S on the Ga site (S(Ga)) in zinc thiogallate [#111] was studied in r2SCAN with HSE06 band edges, where its unpaired electron number in the q = +3 state equals 0.00, its unpaired electron number in the q = +2 state equals 1, its unpaired electron number in the q = 0 state equals 1, its unpaired electron number in the q = -1 state equals 0.00 and its unpaired electron number in the q = -3 state equals 0.00.

Within r2SCAN with HSE06 band edges, Zn on Mg's site in MgO [Fm-3m] is found to have an unpaired electron number in the q = +1 state of 1 and an unpaired electron number in the q = 0 state of 0.00.

Within r2SCAN with HSE06 band edges, Ca vacancy in Ca3Al2P4 [C2/c] (site 8f at 0.12 0.37 0.97) is found to have an unpaired electron number in the q = -1 state of 1 and an unpaired electron number in the q = -2 state of 0.00.

N on O's site in Tb3WO6(BO3) [P63] (site 6c at 0.13 0.62 0.22) was studied in r2SCAN with HSE06 band edges, where its unpaired electron number in the q = +3 state equals 0.00, its unpaired electron number in the q = +2 state equals 1, its unpaired electron number in the q = +1 state equals 0.00, its unpaired electron number in the q = 0 state equals 1 and its unpaired electron number in the q = -1 state equals 0.00.

A substitutional N impurity at the O site (N(O)) in Au2(SeO3)2(SeO4) [#36] (8b (0.17, 0.28, 0.54)) was studied in r2SCAN+rVV10 with HSE06 band edges (remark: further charges may be stable), where its unpaired electron number in the q = +1 state equals 0.00 and its unpaired electron number in the q = 0 state equals 1.

A substitutional La impurity at the Ca site (La(Ca)) in tricalcium tungstate [#148] was studied in r2SCAN with HSE06 band edges (remark: further charges may be stable), where its unpaired electron number in the q = +1 state equals 0.00 and its unpaired electron number in the q = 0 state equals 1.

Interstitial F in Ba3NF3 [P21/m] was studied in r2SCAN with HSE06 band edges (remark: further charges may be stable), where its unpaired electron number in the q = 0 state equals 1 and its unpaired electron number in the q = -1 state equals 0.00.

Within r2SCAN with HSE06 band edges, a missing O atom (V(O)) in lithium scandate [#141] (remark: further charges may be stable) is found to have an unpaired electron number in the q = +2 state of 0.00, an unpaired electron number in the q = +1 state of 1 and an unpaired electron number in the q = 0 state of 0.00.

Within r2SCAN+rVV10 with HSE06 band edges, a substitutional P impurity at the S site (P(S)) in Cs2Ni3S4 [#194] (4e site (0, 0, 0.15)) is found to have an unpaired electron number in the q = +1 state of 0.00, an unpaired electron number in the q = 0 state of 1 and an unpaired electron number in the q = -1 state of 0.00.

Interstitial Ca (Ca(i)) in Ca5Si2O8(CO3) [#14] was studied in r2SCAN with HSE06 band edges (remark: further charges may be stable), where its unpaired electron number in the q = +2 state equals 0.00, its unpaired electron number in the q = +1 state equals 1 and its unpaired electron number in the q = 0 state equals 0.00.

Ti on the Ca site (Ti(Ca)) in Ca2TiO4 [#62] (Wyckoff site 4a, x = 0, y = 0, z = 0) was studied in r2SCAN with HSE06 band edges (remark: further charges may be stable), where its unpaired electron number in the q = +2 state equals 0.00, its unpaired electron number in the q = +1 state equals 1, its unpaired electron number in the q = 0 state equals 2 and its unpaired electron number in the q = -1 state equals 3.

A missing Be atom (V(Be)) in wurtzite beryllium oxide was studied in r2SCAN with HSE06 band edges (remark: further charges may be stable), where its unpaired electron number in the q = -1 state equals 1 and its unpaired electron number in the q = -2 state equals 0.00.

Within r2SCAN+rVV10 with HSE06 band edges, a substitutional As impurity at the S site (As(S)) in platinum disulfide [#166] (remark: further charges may be stable) is found to have an unpaired electron number in the q = 0 state of 1 and an unpaired electron number in the q = -1 state of 0.00.

Within r2SCAN+rVV10 with HSE06 band edges, a substitutional Ni impurity at the Mg site (Ni(Mg)) in ordered Mg0.75Hg0.25Te [#215] is found to have an unpaired electron number in the q = +1 state of 3, an unpaired electron number in the q = 0 state of 2 and an unpaired electron number in the q = -1 state of 1.

Within r2SCAN with HSE06 band edges, a substitutional Ni impurity at the Sr site (Ni(Sr)) in cubic strontium titanate [#221] (remark: The perfect crystal gains by a distortion that a defect or a carrier set off in another calculation, so it is probably unstable at 0 K, and these numbers are for the undistorted form) is found to have an unpaired electron number in the q = +2 state of 0.00, an unpaired electron number in the q = +1 state of 1 and an unpaired electron number in the q = -1 state of 1.

Within r2SCAN with HSE06 band edges, Eu on Li's site in (H3O)LiSO4 [Pna21] (remark: further charges may be stable) is found to have an unpaired electron number in the q = +2 state of 6, an unpaired electron number in the q = +1 state of 7 and an unpaired electron number in the q = 0 state of 8.

Mn on Zn's site in Zn5SeS4 [I-4m2] (site 4e at 0 0 0.2) was studied in r2SCAN with HSE06 band edges (remark: further charges may be stable), where its unpaired electron number in the q = 0 state equals 5.

Within r2SCAN with HSE06 band edges, a substitutional Cr impurity at the Cu site (Cr(Cu)) in Cu3PSe3S [#8] (4b (0.02, 0.26, 0.53)) is found to have an unpaired electron number in the q = +1 state of 4 and an unpaired electron number in the q = 0 state of 5.

Within r2SCAN with HSE06 band edges, interstitial Ca (Ca(i)) in Ca2(Se2O5)(SeO3) [#2] (remark: further charges may be stable) is found to have an unpaired electron number in the q = +2 state of 0.00, an unpaired electron number in the q = +1 state of 1 and an unpaired electron number in the q = 0 state of 0.00.

Within r2SCAN with HSE06 band edges, Ta vacancy in Ba5Ta4O15 [P-3m1] (site 2d at 1/3 2/3 0.9) (remark: further charges may be stable) is found to have an unpaired electron number in the q = +1 state of 0.00, an unpaired electron number in the q = 0 state of 1, an unpaired electron number in the q = -2 state of 1 and an unpaired electron number in the q = -5 state of 0.00.

Within r2SCAN with HSE06 band edges, a substitutional Mg impurity at the Y site (Mg(Y)) in La3YO6 [#206] (remark: further charges may be stable) is found to have an unpaired electron number in the q = +1 state of 0.00, an unpaired electron number in the q = 0 state of 1 and an unpaired electron number in the q = -1 state of 0.00.

Within r2SCAN+rVV10 with HSE06 band edges, a substitutional P impurity at the Se site (P(Se)) in Nb2Se9 [#2] (crystallographic site 2i, (x, y, z) = (0.08, 0.84, 0.17)) is found to have an unpaired electron number in the q = +1 state of 0.00, an unpaired electron number in the q = 0 state of 1 and an unpaired electron number in the q = -1 state of 0.00.

Interstitial Rb (Rb(i)) in RbZn4(BO3)3 [#13] was studied in r2SCAN with HSE06 band edges (remark: further charges may be stable), where its unpaired electron number in the q = +1 state equals 0.00 and its unpaired electron number in the q = 0 state equals 1.

Within r2SCAN with HSE06 band edges, a substitutional Eu impurity at the Y site (Eu(Y)) in yttrium orthoaluminate perovskite is found to have an unpaired electron number in the q = +1 state of 5, an unpaired electron number in the q = 0 state of 6 and an unpaired electron number in the q = -1 state of 7.